SiO2 on Si(110), Si dangling bond (backed by three Si, a centre of the Pb family) with added F near the interface, 0.9 Å into the Si from interface 2 by r²SCAN (remark: one site in one model; shallow levels aren't counted; a lower structure may be missing) => charge state stable for all Fermi levels in the Si band gap 0.00 e